Simulation summary

compound  space group  system  functional  remark  highest optical phonon frequency at Γ [cm^-1]
Pd5Sn7  I4mm  -3% uniaxial strain along [100]  PBEsol  without LO-TO splitting  206